Co(CO)3 + H2O → CoH(OH)(CO)3 (gas phase, oxidative addition) by PBE0-D3(BJ)//ωB97X-D3(BJ) (remark: the same calculation in ωB97M-V missed its lab check on transition metals' reaction enthalpies) → heat of reaction ΔH at 298 K 48.9 kJ mol⁻¹
initially adsorbate-free β-Ga2O3(010) surface in a rearranged configuration, at an adsorbed HF loading of 0.7/nm², surface unit cell of 1.37 nm² by r²SCAN+rVV10 (remark: a rebuilt layer, which a real surface needn't reach) → pre-modification mean Bader charge of surface O that becomes bonded to 1 added H -1.32 e, average Bader charge on surface O atoms with 1 added H, after surface modification -1.32 e, mean d(O–Ga) of intact back bonds, pre-modification, surface O receiving 1 added H 1.848 angstrom, mean O–Ga back-bond length after modification, intact back bonds of surface O bonded to 1 added H 1.884 angstrom
a single Rh adatom on W(110), with half a layer of O in threefold hollows (2×1) by transition-state theory on rev-vdW-DF2 with r²SCAN+rVV10's prefactor (remark: the same calculation in r2SCAN+rVV10 missed its lab check on barriers; the adatom is metastable, as it's lower once it enters or rearranges the surface) → Γ_hop per path in the easiest direction at 25 °C 0.00033 s⁻¹, Γ_hop per path in the easiest direction at 100 °C 0.53 s⁻¹, Γ_hop per path in the easiest direction at 250 °C 2300 s⁻¹, Γ_hop per path in the easiest direction at 400 °C 240000 s⁻¹
inward diffusion of H at the Si-terminated IrSi(011) surface, axes b < a < c, the most weakly bound atom of an adsorbed layer of 10.2 H atoms/nm² (8 per cell), with the others left on the surface, from its most stable site up to 2.15 Å deep to that 2.15 to 4.3 Å deep, no tunneling by r²SCAN+rVV10 + harmonic transition-state theory on rescaled rev-vdW-DF2 geometries and vibrations (remark: not checked against measurements; a whole plane shifted sideways, so it may depend on the slab's size) → log₁₀ rate constant (s⁻¹) at 200 °C 7.6, log₁₀ rate constant (s⁻¹) at 300 °C 8.5, log₁₀ rate constant (s⁻¹) at 400 °C 9.2